Simulation summary

At the r2SCAN on HSE06 geometries level, Sb substituting for N in wurtzite gallium nitride (P63mc) (charge +1, spin 1/2, about C1 symmetry, nucleus: Ga with 3 N at 1.92 to 1.94 Å and 1 Sb at 2.41 Å, 2.41 Å from the atom with the most spin) shows a C_Q(⁶⁹Ga) of 17.3 MHz and a local spin population from Voronoi analysis of 0.016 electrons. According to PBEsol on HSE06 geometries, As substituting for O in beta-gallium(III) oxide (charge +2, spin 1/2, on the O site with 3 Ga at a mean 1.91 Å, about C1 symmetry, nucleus: Ga with 5 O at 1.91 to 2.07 Å and 1 As at 2.48 Å, 2.48 Å from the atom with the most spin) (remark: this charge is never the stable one) has a C_Q(⁶⁹Ga) of -11.0 MHz and a local spin population from Voronoi analysis of 0.061 electrons. At the PBEsol on HSE06 geometries level, the vacancy-W pair (Va_Ga–W_In) in IGZO (P2/m) (Ga and Zn ordered in rows, charge +2, spin 1, on the In site with 6 O at a mean 2.19 Å, about C1 symmetry, nucleus: Ga with 5 O at 1.86 to 2.17 Å, 4.01 Å from the atom with the most spin) shows a C_Q(⁶⁹Ga) of -11.6 MHz and a local spin population from Voronoi analysis of -0.007 electrons. According to DD-PBE0 on HSE06 geometries, the Ga-C pair (Ga_Si–C_Si) in alpha-quartz silica (charge 0, spin 1/2, about C1 symmetry, nucleus: Ga with 4 O at 1.77 to 1.95 Å, part of the defect, 3.55 Å from the atom with the most spin) has a C_Q(⁶⁹Ga) of 54.3 MHz and a local spin population from Voronoi analysis of 0.000 electrons.